pristine Ru(0001), reaction Ru(EtCp)(NC4H4) → C11H12NRu* + H* (by C-H scission; Ru(EtCp)(NC4H4) = (ethylcyclopentadienyl)(pyrrolyl)ruthenium) at a full inhibitor layer of acetylacetone (enol) (bound by Hacac → C5H7O2* + ½ H2; 2.5 per nm²), 1.57 nm² cell
functional: optB88-vdW//r²SCAN+rVV10
remark: not checked against measurements; a spectator ligand has slipped on or left its metal; other bonds change too; the inhibitors move aside, over an unknown barrier
ΔE_rxn (separated reactants → adsorbed products): 0.57 eV

low-density amorphous InGaZnO₄ (4.75 g/cm³), O atom (neighbours Zn at 1.94 Å (which has 4 O), In at 2.05 Å (4 O), In at 2.14 Å (5 O); 2.69 Å from the defect) at an O vacancy holding one H (charge +1; as H on metal; the missing O was bonded to 3 In; nearest metals In at 2.0 Å, In at 2.2 Å, In at 2.3 Å, Ga at 3.2 Å and Zn at 3.6 Å)
functional: LAK ΔSCF on r²SCAN geometries
remark: not checked against measurements; a learned potential made the glass; without the cell's charged background, about 0.2 eV higher per unit of positive charge
O 1s XPS binding energy shift vs. the mean over O atoms in the defect-free film: -0.05 eV

cleavage of hydrogen from surface-bound CH₃CCH, with CH₃CC and H both staying adsorbed, on θ-CuAl₂(001) terminated by aluminum
functional: r²SCAN+rVV10//rev-vdW-DF2
remark: the same calculation in rev-vdW-DF2 missed its lab check
activation energy from the adsorbed reactant: 1.73 eV
transition-state energy referenced to the vapor-phase reactant: -0.72 eV

4H-silicon carbide, nitrogen-phosphorus pair (NC–PSi), 4H polytype, charge 0, on the C site with 4 Si at 1.88 to 1.90 Å and the Si site with 4 C at 1.88 to 1.89 Å
functional: r2SCAN
⟨q_Bader⟩ over 2 C atoms at 4.1 Å from the defect centre: -2.74 e
Bader charge of one C atom 4.3 Å from the defect center: -2.73 e
Bader charge of one C atom 5.3 Å from the defect center: -2.73 e